DFT results

We ran vdW-DF-C09 on the (001) surface of K2OsBr6 (C2/m) (17.8 Å film) (remark: doubtful: it includes the strain energy of another functional's geometry) and found that its surface energy is 0.21 J/m2. We ran hybrid DFT (HSE06) on a (001)-oriented surface of LaRhSn₂ (Cmcm) (d_slab = 9.2 Å) (remark: doubtful: it includes the strain energy of another functional's geometry) and found that its surface energy is 1.04 J/m2.